Compound & Symmetry & Case & Functional & Remark & Result \\
\hline
polar o-phase (Pca21) HfO$_2$ (011) film with 8 layers of metal ions and vacuum on both sides & - & c-axis polarization, per 37 Å² cell: 1 extra Cl⁻ on the positive side, 1 extra H⁺ on the negative side & HSE06 on r²SCAN+rVV10 geometries & not checked against measurements & surface energy γ (mean of both faces, relative to the crystal and free HCl at 0 K) 1.04 J/m2; formation energy relative to monoclinic P21/c bulk and gas-phase HCl at 0 K 374.4 meV per cation; parent-crystal ΔE vs. bulk monoclinic (P21/c) 72.4 meV per cation \\
non-crystalline SiO$_2$ with 4.1 surface OH groups per square nanometer & - & reaction OH* + OctSH → C8H17S* + H2O (OctSH = 1-octanethiol), supercell area 2.90 nm², p$_{gas}$ = 10 Pa & transition-state theory on optB88-vdW//r²SCAN+rVV10 & not checked against measurements; one patch of a glass that a learned potential made; the slab has a lower form & Arrhenius desorption energy E$_{des}$ of the gaseous product, T = 250 °C 0.48 eV; log10(k$_{des}$/s⁻¹) of the gaseous product at 250 °C 10.8 \\
InP(110) surface without adsorbates & - & reaction Zn(CH3)2(g) → ZnCH3* + CH3* (dissociative adsorption; ZnCH3 goes to the P atom and CH3 to the In atom) at two bonded surface atoms (bare In and bare P), surface supercell of 1.47 nm² & HSE06-D3(BJ)//r²SCAN+rVV10 & not checked against measurements & pre-reaction adsorption energy, negative when bound -1.05 eV; reaction energy ΔE, separated reactants → product -1.48 eV \\
Si$_3$Ti$_5$ & No. 193 & Ru$_{\mathrm{i}}$ center & PBEsol on r²SCAN geometries & not checked against measurements & solution energy of Ru relative to bulk Ru 1.11 eV \\
surface step WHCl$_4$* + H* → WCl$_4$* + H$_2$* on the (110) face of tungsten & - & - & rev-vdW-DF2 & this method missed its lab check; only an estimate, as no saddle converged & ΔE‡ from the separately adsorbed reactants 1.35 eV \\
MgO & - & Cl$_{\mathrm{O}}$ center, charge state +1 & DFT-HSE06 & - & separation between the chlorine atom and each of its 6 nearest magnesium atoms 2.29 Å; stretching force constant between chlorine and each of its 6 nearest magnesium atoms 6.0 eV/Å² \\
pre-reactive complex in the gas-phase reaction of Si(OCH$_3$)$_3$(CH$_2$CH$_2$CH$_3$) with SiH$_3$OH to give Si(OCH$_3$)$_2$(OSiH$_3$)(CH$_2$CH$_2$CH$_3$) and CH$_3$OH & - & singlet; second reactant: a molecular model of a lone silanol, in its smallest model; surface modeled: silica & r²SCAN-D4//ωB97X-D3(BJ) & not checked against measurements & enthalpy relative to the separated reactants at 298 K -33.9 kJ/mol \\
bare Cu(111) & - & reaction [C2H5O]* + Ru(EtCp)2 → EtCp* + [C2H5O]Ru(EtCp) (Ru(EtCp)2 = bis(ethylcyclopentadienyl)ruthenium) at a full inhibitor layer of ethanol (bound by EtOH → C2H5O* + ½ H2; 4.7 per nm²), less one molecule per cell,, 1.48 nm² cell & optB88-vdW//r²SCAN+rVV10 & not checked against measurements & E(separated products) − E(separated reactants) 1.96 eV \\